When Ag4NiAu in P4/mmm is calculated with MACE-MPA-0 (machine-learned potential), the elastic stiffness constant C44 is 45.29 GPa, the ν_H is 0.361, the polycrystalline longitudinal sound velocity is 3.474 km s⁻¹, the isotropic aggregate V_S is 1.618 km s⁻¹ and the Debye characteristic temperature from elastic data is 211.7 K. We ran Stillinger-Weber (force field) on Cd2STe in Pmn21 (at 1 GPa) and found that its mean atomic volume is 29 Å3/atom. We ran r2SCAN+SOC on ordered Ca2IrIn0.5Ga0.5N in I4/mmm, No. 139 and found that its calculated band gap is 0.0 eV. We ran r2SCAN on HfTa3Pd2Sb6 in Fmm2, No. 42 and found that its enthalpy of formation is -0.2 eV per atom. We ran PBEsol on BeZn3S4 in P-4m2 and found that its electron band mass is 0.22 m_e. When Mg4IrRhSn2 in P-6m2, No. 187 is calculated with rVV10, the mean atomic volume is 20 Å3/atom. We ran DSH on BeZn3Se3Te in R3m and found that its calculated band gap is 2.3 eV. When RbCuS in I4/mmm (started as I-4m2) is calculated with HSE06, the calculated band gap is 2.6 eV.